1. AlCl3 on Al-terminated Al3Ti(110): RPBE//rev-vdW-DF2 (remark: the same calculation in rev-vdW-DF2 missed its lab check) adsorption energy (negative if bound) -1.22 eV, formation energy (against Al(s), HCl(g) and H2(g)) -4.11 eV
2. monoclinic HfO2 in P21/c, Li on Hf's site, charge -3, no free-carrier scattering, averaged over directions: PBEsol (partly with r2SCAN force constants) + T-matrix and Boltzmann transport (remark: the same calculation in r2SCAN missed its lab check on dopants that give free carriers; the defect's scattering is probably a little low; the host's anharmonic force constants fit less well than usual; rough, as an atom is too loosely held to be harmonic) lattice thermal conductivity at 300 K (1e17 defects/cm³) 13.1 W/(m K), lattice thermal conductivity at 300 K (1e18 defects/cm³) 13.1 W/(m K), lattice thermal conductivity at 300 K (1e19 defects/cm³) 12.5 W/(m K), lattice thermal conductivity at 300 K (1e20 defects/cm³) 9.26 W/(m K), lattice thermal conductivity at 300 K (1e21 defects/cm³) 4.18 W/(m K)
3. ferroelectric LiTaO3 in R3c, Mg on Ta's site: DD-RSH-CAM (remark: this charge state isn't settled) distance from the Mg atom to its nearest neighbour, O (charge +3) 1.88 Å, displacement of the Mg atom from the lattice site (charge +3) 0.48 Å, distance from the Mg atom to its nearest neighbour, O (charge +1) 1.88 Å, displacement of the Mg atom from the lattice site (charge +1) 0.54 Å, distance from the Mg atom to its nearest neighbour, O (charge 0) 1.90 Å, displacement of the Mg atom from the lattice site (charge 0) 0.45 Å
4. gas-phase ion-pair formation e⁻ + Zn(allyl)Me → Zn(allyl)⁺ + CH3⁻ + e⁻: ωB97M-V//ωB97X-D3(BJ) (remark: not checked against measurements) thermochemical threshold energy at 0 K 10.02 eV
5. Y-Ta co-doped m-ZrO2 (P21/c), 6.25 cat% Y and 6.25 cat% Ta, lattice-matched to the polar phase's (001) plane under 0% biaxial strain, own minimum-energy orientation, cation disorder from a single Zr28Y2Ta2O64 SQS: r2SCAN+rVV10 effective coordination number of O 3.4, mean bond length of O 2.138 Å
6. Si(100)-(2×1) with one OH and one H on each dimer (OH all on the same side of the row) and adsorbed SiCl2, coverage 0.85 per nm², reacted: SiOHCl2 (with OH from the surface, on Si): r2SCAN+rVV10 (remark: not checked against measurements; other products may be lower) reactive adsorption energy from the gas (negative if exothermic) -2.68 eV
7. lone tantalum adatom on suspended monolayer 1H-WSe2 with one oxygen dopant replacing an Se atom of the upper face: r2SCAN+rVV10 (remark: this method missed its lab check; a lower state that displaces an atom of the sheet isn't counted) binding energy (at its deepest site, against the free atom, positive if bound) 3.87 eV, energy relative to bulk Ta (at its deepest site) 4.44 eV, energy relative to an adatom on the pristine sheet (at its deepest site) -1.88 eV
8. P21/c-phase ZrO2 with an uncompensated oxygen-vacancy concentration of 3.12% of oxygen sites, in-plane lattice fixed to that of the (111)-oriented polar phase under 0% biaxial strain, own lowest-energy orientation, Zr32O62 supercell: r2SCAN+rVV10 (remark: not checked against measurements; the monoclinic phase is strongly distorted) shortest edge of the pseudocubic cell 5.095 Å, middle edge of the pseudocubic cell 5.182 Å, longest edge of the pseudocubic cell 5.371 Å
9. CNH* dissociation into NH* and C* on the Ru/Si-terminated (110) surface of CsCl-type RuSi: optB88-vdW//rev-vdW-DF2 (remark: the same calculation in rev-vdW-DF2 missed its lab check) activation barrier from the adsorbed reactant 1.92 eV
10. amorphous InGaZnO4 (cooled at 270 K/ps), O atom (bonded to 2 In and 1 Ga; to 2 In, 1 Ga and 1 Zn without the defect; 3.46 Å from the defect) at interstitial H (charge +1; as a hydroxyl; nearest metals Zn at 2.6 Å, Zn at 2.6 Å, Zn at 2.7 Å, In at 2.9 Å and Ga at 3.1 Å): DFT-r2SCAN (remark: such values missed their lab check; a learned potential made the glass) quadrupole coupling C_Q of ¹⁷O 3.05 MHz, field-gradient asymmetry η 0.72
11. first transition state in the aqueous oxidation of the Si-Si bond of SiHF2-SiH3 (a cluster model of silicon) by H2O2, 3 further explicit waters, etchant at 1 mol/L, multistep oxidation; at this point: Si-O forms and H transfer: B3LYP-D4/C-PCM Si-Si distance (bond to the leaving group) 2.357 Å, magnitude of the imaginary frequency 383 cm-1, Si-O distance (forming bond) 1.983 Å, angle between the forming bond and the bond to the leaving group 86 degrees
12. O adsorbed on Ir(111), least strongly bound atom of the O adlayer (5.2 nm⁻², 3 per cell), lowest-energy site, other adatoms remaining on the surface: rev-vdW-DF2 height of O above the clean surface's top atoms 1.37 Å, distance from O to the nearest Ir 2.07 Å, distance from O to the nearest other O of the layer 4.73 Å, Bader charge of O -0.70 e